Computed values

With r2SCAN, we obtain for beryllium-doped GaAs containing 6 mol% GaSb, with a dopant concentration of 10^19.28 cm⁻³, grown at 550 °C and anion share 0.7 (remark: in holes, at the solubility limit) a log10 of the doping limit per cm³ of 20.24.
Calculations on Zr2BBr2 (R-3m) with r2SCAN+D4 yield a density of 5.50 g/cm³ and a states at Fermi level of 0.24 per eV per atom.